We ran PBEsol ΔSCF on r2SCAN+rVV10 geometries on a C atom (bonded to H, 2 C and Sr; one of 10 alike) of intact adsorbed SrCp2 on SiO2(101) (α-cristobalite, single SiOH: 4.9 nm⁻²) (coverage 0.61 per nm²) (remark: not checked against measurements) and found that its core-level C 1s binding-energy shift (relative to C bonded to H, 2 C and Sr in gaseous SrCp2) is -1.17 eV.
We ran PBEsol ΔSCF on r2SCAN+rVV10 geometries on a C atom (bonded to 3 H and N; one of 8 alike) of intact adsorbed Hf(NMe2)4 on bare (10-10) β-Si3N4 (coverage 0.76 per nm²) (remark: not checked against measurements; at best metastable, as a reacted form is lower; a bond of the surface opens) and found that its C 1s core-level shift (CLS) vs. C bonded to 3 H and N in gas-phase TDMAH, averaged over 8 such atoms is 1.64 eV.
We ran PBEsol ΔSCF on r2SCAN+rVV10 geometries on a C atom (in C2H5Zn; bonded to 2 H, C and Zn) of the adsorbed product of the step S-H* + ZnEt2 → S-ZnEt* + C2H6 on sphalerite-type ZnS(110) with one H2S for each top-layer Zn, one third of them dissociated into SH and H (coverage 0.82 per nm²) (remark: not checked against measurements; the surface is metastable, as it has a lower form; the product may have lower forms) and found that its C 1s XPS binding-energy shift relative to C bonded to 2 H, C and Zn in gas-phase DEZn is -1.97 eV.
When a C atom (in C9H21O3Ti; bonded to 3 H and C; one of 6 alike) of the adsorbed product of the step O-H* + Ti(OiPr)4 → O-Ti(OiPr)3* + iPrOH on a-HfO2 with OH coverage of 6.7 nm⁻² (coverage 0.84 per nm²) is calculated with r2SCAN ΔSCF on r2SCAN+rVV10 geometries (remark: not checked against measurements; one small patch, and a learned potential made the glass; the product may have lower forms), the core-level C 1s binding-energy shift (relative to C bonded to 3 H and C in gaseous Ti(OiPr)4) is -0.71 eV, the initial-state part of the C 1s shift (relative to C bonded to 3 H and C in gaseous Ti(OiPr)4) is -0.02 eV and the final-state (screening) part of the C 1s shift (relative to C bonded to 3 H and C in gaseous Ti(OiPr)4) is -0.69 eV.
We ran r2SCAN ΔSCF on r2SCAN+rVV10 geometries on a C atom (bonded to 3 H and N; the lower in binding energy of 2 such) of intact adsorbed 1,3-dimethylimidazol-2-ylidene on hydroxylated monoclinic ZrO2(-111) surface (4.5 bridging OH/nm²) (coverage 0.75 per nm²) (remark: not checked against measurements; a bond of the surface opens) and found that its core-level C 1s binding-energy shift (relative to C bonded to 3 H and N in gaseous IMe) is -0.85 eV, its initial-state part of the C 1s shift (relative to C bonded to 3 H and N in gaseous IMe) is 0.39 eV and its final-state (screening) part of the C 1s shift (relative to C bonded to 3 H and N in gaseous IMe) is -1.24 eV.
When a C atom (in C6H18HfN3; bonded to 3 H and N; one of 6 alike) of the adsorbed product of the step N-H* + Hf(NMe2)4 → N-Hf(NMe2)3* + HNMe2 on θ-TaN(0001), with a full layer of NH in the places of the next N (coverage 1.12 per nm²) is calculated with RPBE ΔSCF on r2SCAN+rVV10 geometries (remark: not checked against measurements; an idealized termination; the program warned about the relaxation's electronic state; the slab is probably too thin, so it may be 0.4 eV off; the product may have lower forms; the hole is probably overscreened in this small cell), the core-level C 1s binding-energy shift (relative to C bonded to 3 H and N in gaseous Hf(NMe2)4, a mean over 8 such atoms, after adding the adsorbate-free surface's work function) is -2.47 eV.
When a C atom (in CH2; bonded to 2 H, and to F and Al of the surface) of reacted CH2 (turned into CH2F (with F from the slab, on Al)) on α-Al2O3(0001) after fluorination, with 15.3 F atoms/nm² in bridge sites (coverage 0.73 per nm²) is calculated with HSE06 ΔSCF on r2SCAN+rVV10 geometries (remark: not checked against measurements; other products may be lower), the shift in C 1s core ionisation energy relative to carbon attached to 4 H in CH4 gas is 1.03 eV.
We ran PBEsol ΔSCF on r2SCAN+rVV10 geometries on a C atom (in C3H7AlO; bonded to H, O and 2 C) of the adsorbed product of the step O-H* + O-AlMe(OiPr)* → (O)2Al(OiPr)* + CH4 (earlier: AlMe2(OiPr) monomer binds at O-H and loses Me as CH4) on hydroxylated hexagonal La2O3(0001) (10.0 OH/nm²) (coverage 0.83 per nm²) (remark: not checked against measurements; one of several forms of this termination; the surface is metastable, as it has a lower form; the product may have lower forms; a little less sure, as it converged slowly) and found that its C 1s binding energy shift relative to C bonded to H, O and 2 C in gas-phase AlMe2(OiPr) is -1.40 eV.
We ran r2SCAN ΔSCF on r2SCAN+rVV10 geometries on a C atom (bonded to H, 2 C and Co; one of 5 alike) of intact adsorbed CoCp(CO)2 on bare (101) surface of anatase TiO2 (coverage 0.86 per nm²) (remark: not checked against measurements) and found that its core-level C 1s binding-energy shift (relative to C bonded to H, 2 C and Co in gaseous CoCp(CO)2) is -0.42 eV, its initial-state part of the C 1s shift (relative to C bonded to H, 2 C and Co in gaseous CoCp(CO)2) is 0.67 eV and its final-state (screening) part of the C 1s shift (relative to C bonded to H, 2 C and Co in gaseous CoCp(CO)2) is -1.09 eV.
When a C atom (in C2H6In; bonded to 3 H and In; C-In 2.14 Å) of the adsorbed product of the step O-H* + InMe3 → O-InMe2* + CH4 on bixbyite (Ia-3) In2O3 with a hydroxylated (111) face carrying bridging OH at an areal density of 3.4 nm⁻² (coverage 0.56 per nm²) is calculated with PBEsol ΔSCF on r2SCAN+rVV10 geometries (remark: not checked against measurements; the product may have lower forms), the C 1s core-level shift (CLS) referenced to C with 3 H and one In as bonded neighbors in the free TMIn molecule is -1.48 eV.
When a C atom (in C10H28N5Ta; bonded to 3 H and N; one of 9 alike) of reacted Ta(NMe2)5 (split into C10H28N5Ta (on Ir and O) and 2 × H (on Ir)) on (111) surface of iridium with 25% of its fcc hollows occupied by oxygen in a 2×2 superstructure (coverage 0.98 per nm²) is calculated with PBEsol ΔSCF on r2SCAN+rVV10 geometries (remark: not checked against measurements; other products may be lower), the C 1s BE shift (adsorbate-free surface WF added, ref. C bonded to 3 H and N in PDMAT gas) is 0.63 eV.
When a C atom (bonded to 3 H and N; one of 2 alike) of intact adsorbed HNMe2 on hydroxylated wurtzite ZnO(0001), with 5.6 bridging OH per nm² (coverage 0.92 per nm²) is calculated with PBEsol ΔSCF on r2SCAN+rVV10 geometries (remark: not checked against measurements; the slab has an unscreened polarization field; a bond of the surface opens), the C 1s binding-energy shift relative to gas-phase HNMe2 (C bonded to 3 H and N) is -1.78 eV.
We ran r2SCAN ΔSCF on r2SCAN+rVV10 geometries on a C atom (in C4H10Ga; bonded to 2 H, C and Ga; one of 2 alike) of reacted GaEt3 (split into C4H10Ga (on Al and N) and C2H5 (on Al)) on bare AlN(10-10) (coverage 1.08 per nm²) (remark: not checked against measurements; other products may be lower) and found that its ΔBE(C 1s) relative to C bonded to 2 H, C and Ga in gaseous GaEt3 is -0.14 eV, its initial-state C 1s core-level binding-energy shift relative to C bonded to 2 H, C and Ga in GaEt3(g) is 1.12 eV and its final-state (screening) part of the C 1s shift (relative to C bonded to 2 H, C and Ga in gaseous GaEt3) is -1.26 eV.
We ran r2SCAN ΔSCF on r2SCAN+rVV10 geometries on a C atom (in C6H5S; bonded to H and 2 C, and to Ru of the surface; C-C 1.44 Å, C-surface Ru 2.18 Å; one of 2 alike) of reacted PhSH (split into C6H5S (on Ru) and H (on Ru)) on bare Ru(0001) slab (coverage 0.99 per nm²) (remark: not checked against measurements; other products may be lower) and found that its core-level C 1s binding-energy shift (relative to C bonded to H and 2 C in gaseous PhSH, C-C 1.39 Å, the higher in binding energy of 2 such, after adding the adsorbate-free surface's work function) is -1.12 eV, its initial-state part of the C 1s shift (relative to C bonded to H and 2 C in gaseous PhSH, C-C 1.39 Å, the higher in binding energy of 2 such, after adding the adsorbate-free surface's work function) is 1.59 eV and its final-state (screening) part of the C 1s shift (relative to C bonded to H and 2 C in gaseous PhSH, C-C 1.39 Å, the higher in binding energy of 2 such, after adding the adsorbate-free surface's work function) is -2.71 eV.
We ran r2SCAN ΔSCF on r2SCAN+rVV10 geometries on a C atom (bonded to H, 2 C and Mo, and to W of the surface; C-C 1.43 Å, C-Mo 2.26 Å, C-surface W 2.45 Å) of intact adsorbed Mo(C6H6)2 on bare W(110) slab (coverage 0.88 per nm²) (remark: not checked against measurements; partly dissociated, with a bond stretched by over 18%) and found that its core-level C 1s binding-energy shift (relative to C bonded to H, 2 C and Mo in gaseous Mo(C6H6)2, after adding the adsorbate-free surface's work function) is -0.15 eV, its initial-state part of the C 1s shift (relative to C bonded to H, 2 C and Mo in gaseous Mo(C6H6)2, after adding the adsorbate-free surface's work function) is 2.29 eV and its final-state (screening) part of the C 1s shift (relative to C bonded to H, 2 C and Mo in gaseous Mo(C6H6)2, after adding the adsorbate-free surface's work function) is -2.44 eV.
We ran HSE06 ΔSCF on a C atom (bonded to 3 Si at 1.78 Å; 2.0 Å from the defect's centre; 3.2 Å into the 4H-SiC from the interface at the C face (000-1) of 4H-SiC) at a Si vacancy (charge -3; spin moment 1 μB; 3.8 Å into the 4H-SiC from the interface at the C face (000-1) of 4H-SiC) in a stack of SiO2/4H-SiC structure with polar interfaces (remark: atoms' shifts narrowly missed their lab check; one small model of the interface; the mean of any spin-split line) and found that its C 1s core-level shift relative to the mean binding energy inside defect-free 4H-SiC is -3.11 eV.
We ran PBEsol ΔSCF on r2SCAN+rVV10 geometries on a C atom (bonded to 3 H and N; one of 8 alike) of intact adsorbed Ti(NMe2)4 on bare Al(111) (coverage 0.91 per nm²) (remark: not checked against measurements; partly dissociated, with a bond stretched by over 18%) and found that its core-level C 1s binding-energy shift (relative to C bonded to 3 H and N in gaseous Ti(NMe2)4, a mean over 8 such atoms, after adding the adsorbate-free surface's work function) is -0.97 eV.
We ran HSE06 ΔSCF on r2SCAN+rVV10 geometries on a C atom (bonded to 2 H, O and C; one of 4 alike) of intact adsorbed Si(OEt)4 on pristine GaAs(110) (coverage 0.74 per nm²) (remark: not checked against measurements; less sure, as electrons probably drifted into a level that the hole pulls down) and found that its C 1s BE shift vs. the C bonded to C, O and 2 H in tetraethoxysilane vapour is -0.30 eV.
We ran r2SCAN ΔSCF on r2SCAN+rVV10 geometries on a C atom (in C9H21O3Ti; bonded to H, O and 2 C; one of 3 alike) of the adsorbed product of the step Ti(OiPr)4 → Ti(OiPr)3* + OiPr* on pristine TiN(100) (coverage 0.86 per nm²) (remark: not checked against measurements; not fully relaxed in its magnetic state; the product may have lower forms; the hole is probably overscreened in this small cell) and found that its core-level C 1s binding-energy shift (relative to C bonded to H, O and 2 C in gaseous Ti(OiPr)4, after adding the adsorbate-free surface's work function) is -1.28 eV and its final-state (screening) part of the C 1s shift (relative to C bonded to H, O and 2 C in gaseous Ti(OiPr)4, after adding the adsorbate-free surface's work function) is -1.89 eV.
When a C atom (bonded to H and 2 C, and to Pt of the surface; one of 5 alike) of intact adsorbed aniline on bare Pt(111) slab (coverage 0.94 per nm²) is calculated with r2SCAN ΔSCF on r2SCAN+rVV10 geometries (remark: not checked against measurements), the core-level C 1s binding-energy shift (relative to C bonded to H and 2 C in gaseous aniline, a mean over 5 such atoms, after adding the adsorbate-free surface's work function) is 0.32 eV, the initial-state part of the C 1s shift (relative to C bonded to H and 2 C in gaseous aniline, a mean over 5 such atoms, after adding the adsorbate-free surface's work function) is 2.99 eV and the final-state (screening) part of the C 1s shift (relative to C bonded to H and 2 C in gaseous aniline, a mean over 5 such atoms, after adding the adsorbate-free surface's work function) is -2.67 eV.
We ran r2SCAN ΔSCF on r2SCAN+rVV10 geometries on a C atom (bonded to 2 O and C) of intact adsorbed EtCOOH on bare Co(0001) slab (coverage 1.19 per nm²) (remark: not checked against measurements) and found that its C 1s core-level shift vs. C bonded to 2 O and C in gaseous propanoic acid (adsorbate-free surface work function added) is -2.55 eV, its initial-state part of the C 1s shift (relative to C bonded to 2 O and C in gaseous EtCOOH, after adding the adsorbate-free surface's work function) is 2.25 eV and its final-state (screening) part of the C 1s shift (relative to C bonded to 2 O and C in gaseous EtCOOH, after adding the adsorbate-free surface's work function) is -4.80 eV.
When a C atom (bonded to H, 2 C and Ru, and to Mo of the surface; C-C 1.44 to 1.49 Å, C-Ru 2.18 Å, C-surface Mo 2.46 Å) of intact adsorbed (benzene)(1,3-cyclohexadiene)ruthenium on bare Mo(110) slab (coverage 0.89 per nm²) is calculated with PBEsol ΔSCF on r2SCAN+rVV10 geometries (remark: not checked against measurements; partly dissociated, with a bond stretched by over 18%), the core-level C 1s binding-energy shift (relative to C bonded to H, 2 C and Ru in gaseous Ru(C6H6)(chd), 1.42, 1.43 and 2.13 Å from its heavy neighbours, after adding the adsorbate-free surface's work function) is -0.36 eV.